Calculated properties

According to DFT (LDA), a Te dopant on a Se site (Te_Se) (2-fold site) in a sheet of SnWS2Se2 (8.33% Te substitution) has a mean density of states in a window of roughly ±0.4 eV centred on EF of 0.395 states/eV per atom.
At the hybrid DFT (HSE06) level, a Te dopant on a Pb site (Te_Pb) in PbO2 (Pnma) (1/8 substitution) shows a mean density of states in a window of roughly ±0.4 eV centred on EF of 0.091 states/eV per atom.
At the DFT (r2SCAN) level, a neutral Mo-on-Ni antisite (Mo_Ni) (site 1 of 2) in D022 Ni3Mo (I4/mmm) (supercell size: 36 atoms) shows a mean density of states in a window of roughly ±0.4 eV centred on EF of 0.781 states/eV per atom.
According to DFT (r2SCAN), a neutral Mn-on-Al antisite (Mn_Al) in AlMn3Sc2 (R-3m) (supercell size: 24 atoms) (remark: doubtful) has a mean density of states in a window of roughly ±0.4 eV centred on EF of 1.115 states/eV per atom, a DOS spin polarization near EF of -21.63 %, a net spin magnetic moment per cell of 21.54 μ_B and a maximum spin magnetic moment on a single atom of 2.966 μ_B.